Simulation summary

NiTiGe2 (#31), (001) plane strained biaxially by -2.25% by optB88-vdW => N(E) within ~0.2 eV of EF 0.450 states/eV per atom
Co2RhRu (#65), +1.6% biaxial strain parallel to (001), zero out-of-plane strain by RPBE => N(E) within ~0.2 eV of EF 1.383 states/eV per atom, mean Fermi speed 3.471 10⁵ m/s, spin polarisation in the vicinity of the Fermi level -8.56 %, maximum local spin moment 1.088 μB